Simulation summary

Pb3S2Te (C2/c, monoclinic); r2SCAN; minimum distance between any two atoms 2.902 Å
RhNiCuZn (F-43m), (110) surface, 4.1 Å film; r2SCAN; nearest-neighbor distance averaged over all atoms 2.480 Å; vertical distance between the film's topmost and bottommost nuclei 2.561 Å; minimum distance between any two atoms 2.476 Å
CaTi2Ga4 (I4/mmm, tetragonal); HSE06; second-order elastic constant C33 121.3 GPa; second-order elastic constant C44 54.86 GPa; VRH Poisson's ratio 0.254; longitudinal sound speed in the polycrystalline material 5.377 km s⁻¹; aggregate shear-wave velocity V_S 3.090 km s⁻¹; θ_D^el 390.5 K
Mg6Ag2Ga (P-3m1), neutral Ga-on-Ag antisite, 36-atom cell; PBEsol; N(E) within ~0.4 eV of E_F 0.314 states/eV per atom
SrCaZn2As3 (P-1, triclinic), neutral antisite zinc on the calcium sublattice (Zn_Ca), 28-atom cell, from the pure elements; r2SCAN+SOC (remark: doubtful: it includes the strain energy of another functional's geometry); formation energy E_f 3.38 eV
Ru3Pt2Ni (P3m1, trigonal); PBEsol; E_f 0.06 eV/atom
SnZnO2 (Pm, monoclinic); PBEsol; average volume per atom 14.8 Å³/atom
MgSc4Ag (P4/mmm); r2SCAN; N(E) within ~0.2 eV of E_F 1.679 states/eV per atom
Ni6PtGe4 (P3m1, trigonal), antimony substituting for germanium (Sb_Ge) (site 1 of 4), 1 in 12; HISS; N(E) within ~0.4 eV of E_F 0.260 states/eV per atom
WSTe (Imm2); r2SCAN; calculated band-gap energy 0.87 eV
CuZrI6 (C2, monoclinic), neutral zirconium-site vacancy (V_Zr), 32-atom cell; BEEF-vdW; calculated gap between the highest occupied and lowest unoccupied levels 0.000 eV
SrNiSi (P4/nmm, tetragonal), neutral nickel self-interstitial (Ni_i), 24-atom cell; HSE12s; N(E) within ~0.4 eV of E_F 0.486 states/eV per atom
Mn4GaGe3 (R3, rhombohedral); PBEsol+DMFT; maximum dynamically screened moment of a d shell in the paramagnetic state 1.413 Bohr magnetons; highest instantaneous on-site magnetic moment of the d electrons 2.361 Bohr magnetons
(010) YRuSi surface (Pnma, orthorhombic), 6.4 Å film; r2SCAN; surface formation energy 1.73 J/m^2
Nb3S4 (P-3m1, trigonal), atomically thin sheet, 1 layer; HSE06+D3(BJ); N(E) within ~0.2 eV of E_F 0.232 states/eV per atom
Ga4NP2As (Cm, monoclinic); LDA (remark: doubtful: it includes the strain energy of another functional's geometry); E_f -0.34 eV/atom
UNI (P4/nmm, tetragonal); r2SCAN; net spin moment 0.67 Bohr magnetons per atom
trirutile nickel antimonate; PBEsol; N(E) within ~0.4 eV of E_F 0.307 states/eV per atom; spin polarization P close to the Fermi level -36.77 %; Hill shear modulus 90.04 GPa; Hill-averaged Young's modulus 233.2 GPa; second-order elastic constant C11 234.5 GPa; second-order elastic constant C12 161.9 GPa
Al6P3As2Sb (Pm); DD-RSH-CAM; calculated largest spacing between adjacent energy levels near the Fermi level 1.296 eV; calculated gap between the highest occupied and lowest unoccupied levels 1.296 eV
(110) RuCuAl2 surface (Fm-3m, cubic), 6.3 Å film; r2SCAN; N(E) within ~0.2 eV of E_F 0.412 states/eV per atom
CoPTe (Pca21, orthorhombic); WC; calculated band-gap energy 0.30 eV
CaAg3Ga3 (P21/m, monoclinic); r2SCAN; lattice parameter a 6.830 Å; b-axis length 4.385 Å; c 9.516 Å; calculated density 7.149 g/cm^3; nearest-neighbor distance averaged over all atoms 2.700 Å; lattice parameter β (conventional cell) 111.0 deg
Ir3Co (Pmmm, orthorhombic), neutral antisite cobalt on the iridium sublattice (Co_Ir) (next to 2 Co and 10 Ir), 32-atom cell, Ir-rich; MACE-MPA-0 (machine-learned potential); formation energy E_f 0.15 eV
BaCuBiTe3 (P-1, triclinic); r2SCAN; lattice parameter a 4.461 Å; b-axis length 9.639 Å; c 9.783 Å
Zr3IrGa5 (P31m, trigonal), neutral antisite iridium on the zirconium sublattice (Ir_Zr), 27-atom cell; HSE06; N(E) within ~0.4 eV of E_F 0.319 states/eV per atom
YMnSiN, (100)-oriented film, about 7 Å thick (on the ordered crystal's own axes); LDA; work function φ 3.78 eV
Y2Co4GaGe3 (P-4m2, tetragonal), indium substituting for gallium (In_Ga), 1 in 4; GAM; N(E) within ~0.4 eV of E_F 0.814 states/eV per atom
Bi2Sb2SeTe5 (C2/m, monoclinic), manganese substituting for bismuth (Mn_Bi), 1 in 6; B1WC (remark: doubtful: the moment doesn't fit the electron count, so bands are partly filled on this k-mesh); calculated largest spacing between adjacent energy levels near the Fermi level 0.573 eV; calculated gap between the highest occupied and lowest unoccupied levels 0.000 eV; cell spin magnetic moment 4.481 Bohr magnetons; maximum spin magnetic moment on a single atom 4.310 Bohr magnetons
BaTaSe3 (P63/mmc, hexagonal); r2SCAN; N(E) within ~0.4 eV of E_F 0.332 states/eV per atom
(110) BaScAuS3 surface (Cmcm, orthorhombic), 7.6 Å film; HSE06; electron affinity 2.90 eV
La2PdZnAs2O2 (P-4m2, tetragonal), neutral antisite palladium on the arsenic sublattice (Pd_As), 32-atom cell; r2SCAN+SOC; N(E) within ~0.4 eV of E_F 0.357 states/eV per atom
BiSbTe3 (R3m), sheet, 2 layers; HSE03 (remark: doubtful); valence band maximum below the vacuum level 5.17 eV